Task: estimate the DFT-LDA result for the point defect Ti_Fe in CuAl2-type FeSn2 (x_Ti = 12.5%) (remark: not the ground state).
Answer: density of electronic states g(E) within roughly 0.4 eV on either side of the Fermi level 0.723 states/eV per atom, electron spin polarization in an energy window around EF -34.36 %, M_tot per cell 8.72 Bohr magnetons and largest local magnetic moment (spin contribution) 1.658 Bohr magnetons

Q: What does r2SCAN+rVV10 give for Sr2RuGa3 (P63/mmc, no. 194)?
A: The volume is 21.2 Å^3/atom.

Q: What does r²SCAN give for Ba5Mg (P4/mmm, no. 123)?
A: The density of electronic states g(E) within roughly 0.2 eV on either side of the Fermi level is 1.591 states/eV per atom.

Task: estimate the DFT-LDA result for PbGeSn2Se3Te (Amm2, no. 38) (remark: doubtful).
Answer: harmonic mean of the directional hole effective masses 0.124 m_0

Task: estimate the HSE result for the point defect Cd_Sn in IrSn (P-3m1, no. 164) (on 1 of 18 sublattice sites).
Answer: density of electronic states g(E) within roughly 0.4 eV on either side of the Fermi level 0.298 states/eV per atom

Q: What does HSE give for a (010)-oriented surface of CsOsNO3 (Pnma, no. 62) (10.9 Å thick film)?
A: The computed Eg^dir is 4.283 eV.

Task: estimate the DFT-LDA result for a (100)-oriented surface of CaRuCuSi2 (I-4m2, no. 119) (11.9 Å thick film).
Answer: computed E_gap 0.00 eV

Q: What does DFT-LDA give for a (001)-oriented surface of V11Co (Immm, no. 71) (18.4 Å thick film)?
A: The density of electronic states g(E) within roughly 0.2 eV on either side of the Fermi level is 1.323 states/eV per atom.

Q: What does rev-vdW-DF2 give for Se substituting for Cu in SrCu2O2 (Fddd) (1 in 12) (remark: doubtful: it includes the strain energy of another functional's geometry)?
A: The substitution energy is 0.90 eV.

Task: estimate the GGA-PBEsol result for the point defect Cu_Mn (8-fold site) in La3Mn2Sb3O14 (R-3m, no. 166) (on 1 of 4 sublattice sites).
Answer: M_tot per cell 14 Bohr magnetons and largest local magnetic moment (spin contribution) 4.081 Bohr magnetons

Q: What does GGA-PBEsol give for Sr2MgS3 (P-3m1, no. 164)?
A: The E_form is -1.92 eV per atom.

Task: estimate the r2SCAN+rVV10 result for Br substituting for S (4-fold site) in BaCo2S3 (Cmcm) (1 in 12) (remark: doubtful: it includes the strain energy of another functional's geometry).
Answer: substitution energy 0.72 eV

Task: estimate the r²SCAN result for the point defect Ga_Zn in TaIrRhZn (I-4m2, no. 119) (x_Ga = 20%).
Answer: density of electronic states g(E) within roughly 0.4 eV on either side of the Fermi level 0.288 states/eV per atom

Q: What does r²SCAN give for a (010)-oriented surface of Cs2SrSn2Se4 (C2/m, no. 12) (6.3 Å thick film) (remark: doubtful: the cells may differ in a second way, such as a distortion that only some of them made, so their differences needn't come from the stated change)?
A: The valence band maximum below the vacuum level is 4.43 eV.

Q: What does HSE give for a (11-20)-oriented surface of SrSn2As2 (R-3m, no. 166) (6.3 Å thick film)?
A: The conduction band minimum below the vacuum level is 2.98 eV.

Q: What does HSE give for a (010)-oriented surface of Na2CrF4 (P21/c, no. 14) (4.7 Å thick film)?
A: The conduction band minimum below the vacuum level is 1.18 eV.

Q: What does PET-OMAD-S (machine-learned potential) give for Mg2CdHgTe3Se (P1)?
A: The isotropic aggregate VS is 1.417 km/s and the ΘD (elastic) is 149.7 K.

Task: estimate the HSE06+D3 result for the point defect O_F (site 1 of 3) in MgAu2F8 (C2/m, no. 12) (on 1 of 24 sublattice sites).
Answer: a-axis length 8.937 Å, unit-cell parameter b 6.474 Å, length of lattice vector c 5.459 Å, average nearest-neighbor distance at the 2-coordinate dopant site 1.990 Å and lattice volume change on a per-atom basis 0.238 %

Q: What does r²SCAN give for the (101) surface of Rh2Co3 (I4/mmm) (7.7 Å film)?
A: The work function Φ is 4.51 eV.

Q: What does PET-OMAD-S (machine-learned potential) give for IrGaAl4 (I41/amd, no. 141) (remark: without LO-TO splitting)?
A: The highest Γ-point phonon frequency is 362 cm-1.

Task: estimate the GGA-PBEsol result for BaScP (P4/nmm, no. 129).
Answer: density of electronic states g(E) within roughly 0.2 eV on either side of the Fermi level 1.023 states/eV per atom, polycrystalline shear modulus in the Voigt-Reuss-Hill approximation 13.45 GPa, isotropic Young's modulus in the Voigt–Reuss–Hill (VRH) scheme 34.40 GPa, elastic stiffness coefficient c11 75.62 GPa, elastic stiffness coefficient c12 17.76 GPa and elastic stiffness coefficient c13 12.95 GPa

Q: What does HSE give for the neutral point defect V_Ca in Ca4MgAg3 (P4/mmm, no. 123) (32-atom cell, chemical potentials of the pure elements) (remark: doubtful: it includes the strain energy of another functional's geometry)?
A: The energy of formation is 0.32 eV.

Task: estimate the optPBE-vdW result for a (010)-oriented surface of Ti2N2S (Cmc21, no. 36) (11.8 Å thick film).
Answer: conduction band minimum below the vacuum level 4.61 eV

Task: estimate the MACE-MPA-0 (machine-learned potential) result for a (010)-oriented surface of PbCd2Se3 (C2/c, no. 15) (18.5 Å thick film).
Answer: E_surf 0.20 J m-2